First-principles data

At the r2SCAN level, Mg5Zn (space group No. 123) shows a mean Bader effective charge QB of Mg of 0.38 e and a mean Bader effective charge QB of Zn of -1.92 e.
According to r2SCAN, BaRhAl4Si2 (space group P4/mmm) has an elastic stiffness constant C11 of 163 GPa, an elastic stiffness constant C12 of 55.8 GPa, an elastic stiffness constant C13 of 57.6 GPa, an elastic stiffness constant C33 of 153 GPa, an elastic stiffness constant C44 of 59.4 GPa and an elastic stiffness constant C66 of 59.9 GPa.
At the r2SCAN+rVV10 level, C13H10Br2N2O (space group No. 18) shows a nearest-neighbour H–N distance of 1.02 angstrom, a nearest-neighbour C–H distance of 1.08 angstrom, a nearest-neighbour C–O distance of 1.24 angstrom, a shortest C–C distance of 1.39 angstrom and a nearest-neighbour C–Br distance of 1.90 angstrom.
According to r2SCAN+rVV10, GeBi2Po4 (space group No. 166) has an energy separation ΔE to the next valence band of 0.24 eV.